Computed values

VO2 in Pbcn | DFT-PBEsol | spectral reflectance at 589 nm 15.01 % | refractive index n (λ = 589 nm) 2.245 | extinction coefficient κ (λ = 589 nm) 0.188 | refractive index n (λ = 193 nm) 2.112 | extinction coefficient κ (λ = 193 nm) 1.290 [observed: VO2 (P21/c): refractive index = 2.51 (at 630 nm)]